Calculated properties

At the transition-state theory on optB88-vdW//r²SCAN+rVV10 (no better than guessing on published processes) level, the initial uptake of tricarbonyl(trimethylenemethane)ruthenium after the inhibitor acetic acid (100 Pa; a full layer wherever it stays) on adsorbate-free TiN(100) paired with non-crystalline SiO$_2$ bearing 4.1 OH per square nanometre (precursor pressure of 10 Pa) (remark: r2SCAN+rVV10 missed its lab check on sticking probabilities; first steps on ideal surfaces, not a film's selectivity; one patch of a glass that a learned potential made; the limits are for a further step that takes 1 s or no time; the reference surface relaxed to a lower form; the slab has a lower form; this approach missed its lab check on selectivity; uptake on SiO2 may be too high; uptake on TiN(100) may be too low) shows a lower bound on log₁₀(r_TiN(100)/r_SiO$_2$) at 150 °C of -23.3 and an upper bound of the log10 uptake-rate ratio of TiN(100) to SiO$_2$ at 150 °C of -21.7.